Simulation summary

r2SCAN meta-GGA run on GdAg₈Hg₁₅ZnB₇Se₃₂ (space group P4̄, tetragonal) finished: enthalpy of formation = -0.25 eV atom⁻¹
r2SCAN+rVV10 run on AlTi₄Ge₂AsO₁₆ (space group Pmma, orthorhombic) finished: enthalpy of formation = -2.69 eV atom⁻¹
r2SCAN meta-GGA run on Mn₂Co (space group I4/mmm, tetragonal) finished: enthalpy of formation = -0.23 eV atom⁻¹
r2SCAN meta-GGA run on TaRe₄N₃ (space group P6̄m2, hexagonal) finished: enthalpy of formation = -0.36 eV atom⁻¹
r2SCAN+rVV10 run on CsHfReN4 (space group R-3m) finished: enthalpy of formation = -0.81 eV atom⁻¹
r2SCAN meta-GGA run on Bi₃PdGe₂O₁₁ (space group Pnnn, orthorhombic) finished: enthalpy of formation = -1.31 eV atom⁻¹
r2SCAN+U run on Co₃V₈O₂₄ (space group P1̄, triclinic) finished: enthalpy of formation = -2.06 eV atom⁻¹
r2SCAN meta-GGA run on Pt₄ZnGa₄Si₃ (space group R3m, rhombohedral) finished: enthalpy of formation = -0.56 eV atom⁻¹
r2SCAN meta-GGA run on NaBaZrSbO6 (space group P4/nmm) finished: enthalpy of formation = -2.69 eV atom⁻¹
r2SCAN+rVV10 run on HfTa₂Ge (space group P4₂/n, tetragonal) finished: enthalpy of formation = -0.42 eV atom⁻¹
r2SCAN meta-GGA run on Bi₂TiO₅ (space group P1, triclinic) finished: enthalpy of formation = -2.06 eV atom⁻¹
r2SCAN meta-GGA run on NaSr₂YRu₄Si₄ (space group P4/mmm, tetragonal) finished: enthalpy of formation = -0.73 eV atom⁻¹